Calculated properties

[DFT (r2SCAN)] tetragonal K3 O8 V1 (I-42m), titanium atom occupying a vanadium lattice site (Ti_V), 1 out of 4: lattice parameter a = 6.725 Å, cell parameter along the c axis = 7.611 Å, mean dopant-site bond length (CN = 8) = 1.989 Å, ΔV/V (per-atom volumes) = 0.907 %
[DFT (r2SCAN)] monoclinic Cu4 Ga1 In3 O8 (P2/m): lattice parameter a = 5.587 Å, b = 3.219 Å, cell parameter along the c axis = 11.53 Å
[DFT (PBEsol)] triclinic LiC2H3O5 (P1), nitrogen atom occupying an oxygen lattice site (N_O) (site 4 of 5), 1 out of 20: lattice parameter a = 3.428 Å, b = 5.084 Å, cell parameter along the c axis = 6.080 Å, mean dopant-site bond length (CN = 2) = 1.191 Å, ΔV/V (per-atom volumes) = 0.419 %
[DFT (PBEsol)] MgSc3Au2 (P4/mmm): lattice parameter a = 3.418 Å, cell parameter along the c axis = 10.29 Å
[DFT (PBEsol)] Na2TiNi2S4 (P-1), Co substituting for Ni, 1 in 6: lattice parameter a = 3.489 Å, b = 6.730 Å, cell parameter along the c axis = 6.887 Å, mean dopant-site bond length (CN = 6) = 2.304 Å, ΔV/V (per-atom volumes) = 0.173 %
[DFT (r2SCAN)] rhombohedral Al3 As6 Ga2 In1 (R3), silicon atom occupying an arsenic lattice site (Si_As) (site 2 of 4), 1 out of 24: lattice parameter a = 7.016 Å, cell parameter along the c axis = 20.00 Å, mean dopant-site bond length (CN = 4) = 2.446 Å, ΔV/V (per-atom volumes) = 0.039 %
[hybrid DFT (HSE06)] ZnBi2O6 (P-31m): lattice parameter a = 5.424 Å, cell parameter along the c axis = 4.521 Å, volumetric mass density = 8.352 g cm⁻³, ⟨dNN⟩ = 2.106 Å, smallest interatomic separation = 2.095 Å
[DFT (r2SCAN)] HfZrS2Se2, sheet: lattice parameter a = 3.736 Å, b = 6.454 Å, geometric thickness (center to center of the outermost atoms) = 3.172 Å
[DFT (PBEsol)] rhombohedral Co5 Ru3 Si8 (R3): lattice parameter a = 6.389 Å, cell parameter along the c axis = 15.64 Å
[DFT (r2SCAN)] CoPt9Ni2 (P4/mmm), Pd substituting for Ni, 1 in 8: lattice parameter a = 3.865 Å, cell parameter along the c axis = 11.60 Å, mean dopant-site bond length (CN = 12) = 2.771 Å, ΔV/V (per-atom volumes) = 0.556 %
[DFT (r2SCAN)] Cu2ZnSnS4 (Pmn21), Cl substituting for S (site 3 of 3), 1 in 16: lattice parameter a = 7.706 Å, b = 6.624 Å, cell parameter along the c axis = 6.311 Å, mean dopant-site bond length (CN = 4) = 2.595 Å, ΔV/V (per-atom volumes) = 1.535 %
[DFT (r2SCAN)] monoclinic Sc6 Se5 (C2/m): lattice parameter a = 6.597 Å, b = 11.43 Å, cell parameter along the c axis = 6.612 Å, volumetric mass density = 4.700 g cm⁻³, ⟨dNN⟩ = 2.693 Å, cell angle beta (conventional cell) = 109.7 degrees
[DFT (PBEsol)] monoclinic Al1 Ga1 Mg3 N4 (Cc): lattice parameter a = 9.997 Å, b = 7.253 Å, cell parameter along the c axis = 5.496 Å
[DFT (r2SCAN)] kesterite Cu2ZnSnSe4, iridium atom occupying a tin lattice site (Ir_Sn), 1 out of 4: lattice parameter a = 5.674 Å, cell parameter along the c axis = 11.24 Å, mean dopant-site bond length (CN = 4) = 2.398 Å, ΔV/V (per-atom volumes) = -2.085 %
[DFT (r2SCAN)] monoclinic Al2 Ca2 Ga1 (C2/m), tin atom occupying a gallium lattice site (Sn_Ga), 1 out of 6: lattice parameter a = 10.96 Å, b = 4.504 Å, cell parameter along the c axis = 11.14 Å, mean dopant-site bond length (CN = 4) = 2.807 Å, ΔV/V (per-atom volumes) = 1.392 %
[DFT (r2SCAN)] orthorhombic Ir4 La2 Sb3 Sc1 (C222): lattice parameter a = 6.139 Å, b = 18.42 Å, cell parameter along the c axis = 11.42 Å